DFT results

| Crystal | Space group | Functional | Result |
|---|---|---|---|
| SrCaLaBiO6 | Pc | r²SCAN | mass per unit volume 6.37 g/cc; signed distance to the hull of all other phases (positive above) -24 meV per atom; cohesive energy E_c 5.36 eV/atom |
| SnHf12Ca7O32 | Cm | r²SCAN | mass per unit volume 6.86 g/cc; signed distance to the hull of all other phases (positive above) 87 meV per atom; cohesive energy E_c 7.08 eV/atom |
| PbTi4P6O24 | R-3 | r2SCAN+rVV10 | mass per unit volume 3.59 g/cc; signed distance to the hull of all other phases (positive above) -12 meV per atom; cohesive energy E_c 5.96 eV/atom |
| ZrMgO3 | R3c | r²SCAN | mass per unit volume 4.74 g/cc; signed distance to the hull of all other phases (positive above) 49 meV per atom; cohesive energy E_c 6.56 eV/atom |
| SmCu6In6 | Immm | r²SCAN | mass per unit volume 8.88 g/cc; signed distance to the hull of all other phases (positive above) 2 meV per atom; total DOS at the Fermi energy 0.21 per eV per atom |
| DyAsTe | Pnma | optB86b-vdW | mass per unit volume 8.15 g/cc; signed distance to the hull of all other phases (positive above) -86 meV per atom |
| BaZrF6 | Cmme | r²SCAN | mass per unit volume 4.74 g/cc; signed distance to the hull of all other phases (positive above) 9 meV per atom; cohesive energy E_c 5.79 eV/atom |
| InTe3 | Cmcm | rev-vdW-DF2 | mass per unit volume 6.68 g/cc; signed distance to the hull of all other phases (positive above) 34 meV per atom; total DOS at the Fermi energy 0.45 per eV per atom |
| MnN | F-43m | r²SCAN | mass per unit volume 5.21 g/cc; signed distance to the hull of all other phases (positive above) 152 meV per atom; cohesive energy E_c 4.44 eV/atom; total DOS at the Fermi energy 0.69 per eV per atom |
| GaRu3 | P4/mmm | r²SCAN | mass per unit volume 11.43 g/cc; signed distance to the hull of all other phases (positive above) 117 meV per atom; cohesive energy E_c 5.47 eV/atom; total DOS at the Fermi energy 0.70 per eV per atom |
| In2Pd8S | P4/mmm | r²SCAN | mass per unit volume 10.62 g/cc; signed distance to the hull of all other phases (positive above) 5 meV per atom; cohesive energy E_c 4.14 eV/atom; total DOS at the Fermi energy 0.31 per eV per atom |
| Mg6ZnMnO8 | P4/mmm | HSE06 | mass per unit volume 4.27 g/cc; signed distance to the hull of all other phases (positive above) 32 meV per atom |